Computed values

FeSbZr (#216)
functional: r²SCAN
cell volume per atom: 19.6 Å^3/atom

Mg4PdY (#51)
functional: MS2
cell volume per atom: 22.2 Å^3/atom

CdInBr3 (Pnma), (001) surface
functional: HSE06, as a correction to r2SCAN
HSE06 electron affinity: 3.27 eV
HSE06 ionisation potential (IP) for the lowest-energy facet: 6.13 eV

CuO3Ta (#12)
functional: the study of doping limits (r2SCAN, against HSE06's band edges)
n-type dopability limit below the conduction-band minimum (CBM): 1.48 eV
EF − EV at the p-type doping limit: 0.76 eV

MgSe3Zn2 (#9), Ge_Mg center
functional: the study of a defect in HSE06 (with r2SCAN's lattice and size correction)
EC − ED (HSE06): 1.37 eV
deepest defect level from the nearest band edge (HSE06): 1.37 eV

N5Na5V2 (#12)
functional: revTPSS
cell volume per atom: 12.7 Å^3/atom

Al4As4CdSe (#160)
functional: r2SCAN+rVV10
theoretical electronic band gap: 1.87 eV

sodium niobate (NaNbO3) (#161)
functional: HSE06
theoretical electronic band gap: 4.36 eV
experimental value: NaNbO3 (Pbcm): band gap = 3.26 eV

Zn2SeS (P-4m2)
functional: r2SCAN+rVV10
formation energy per atom: -0.89 eV/atom

Al2Co2Si (0001) (#164)
functional: the study of adsorption in HSE06+D4 (starting from r2SCAN's structures)
ΔE_ads of O (HSE06-D4): -1.20 eV

TiPd15B8 (Cm)
functional: r²SCAN
mass density: 9.36 g/cm3
energy relative to the most stable decomposition products: 109 meV/atom
crystal binding energy relative to isolated atoms: 5.09 eV/atom
density of states at the Fermi level: 0.28 per eV per atom

P12Ru19Th5 (#189)
functional: r²SCAN
formation energy per atom: -0.96 eV/atom

AgAlGeSe4 (#82)
functional: r²SCAN
optical dielectric constant calculated with r2SCAN: 6.99

Mg11Mn2O13 (#2), ion: Cu, by: interstitial, directions: 1
functional: a learned potential (on structures that it relaxed and DFT didn't)
MLIP migration barrier of interstitial Cu along the lowest-energy path: 0.245 eV

Be2Pd (#227)
functional: r²SCAN
formation energy per atom: -0.40 eV/atom

Cl3H3NSc (101) (#2)
functional: r²SCAN
IP: 7.62 eV

Ca2HfO4 (Pbam), (130) surface
functional: r²SCAN
surface formation energy: 1.32 J m-2

Cu2SSe2Sn (#9)
functional: the study of doping limits (r2SCAN, against HSE06's band edges)
EF − EV at the p-type doping limit: -0.44 eV

Ga4HgSb4Te (#160)
functional: HSE06
cell volume per atom: 30.1 Å^3/atom

Gd2LaNi9 (10-11) (#166)
functional: r²SCAN
surface formation energy: 1.65 J m-2

AlHf4N2 (#63)
functional: PBEsol
cell volume per atom: 14.9 Å^3/atom

Al5Cu (102) (#123)
functional: r2SCAN+rVV10
surface formation energy: 1.15 J m-2

GaIn3O6 (#148)
functional: r2SCAN+rVV10
mass density: 7.00 g/cm3
energy relative to the most stable decomposition products: 18 meV/atom
crystal binding energy relative to isolated atoms: 4.76 eV/atom

S7Y5 (101) (#12)
functional: r2SCAN+rVV10
vacuum work function: 3.90 eV

MoTa2 (001) (#139)
functional: r2SCAN+rVV10
vacuum work function: 4.06 eV

MnPt7Rh16 (100) (#8)
functional: r²SCAN
surface formation energy: 2.51 J m-2

K2AuGa (R3m)
functional: r2SCAN+rVV10
B0: 13 GPa

Ca6O17P4Sr (#166)
functional: HSE06
K_HSE06: 95 GPa
elastic shear modulus μ at the HSE06 level: 45 GPa
Young's modulus E from the HSE06 hybrid functional: 117 GPa

GeTe4Ti (#10)
functional: r2SCAN+rVV10
shear modulus: 14 GPa
Young's modulus (Y): 36 GPa

S4Tb5Zn (#87)
functional: r²SCAN
remark: 4f moments left out
net spin moment: 0.00 μ_B/atom

Ag9Ge2NO11 (#1)
functional: TASK
theoretical difference between the minimum direct gap and the fundamental gap with the TASK functional: 0.12 eV

GaSr2 (#12)
functional: r2SCAN+rVV10
maximum on-site magnetic moment: 0.08 μB
μ0M: 0.00 T
modulus of the electron spin polarization P(EF): 0.00 %
E(lowest non-FM order) − E(FM): -34 meV per magnetic atom